{"compound": "HfSnO₄", "space_group": "P4̄m2, #115", "system": "under 3 GPa", "method": "r2SCAN meta-GGA", "electron effective mass [electron masses]": 0.32}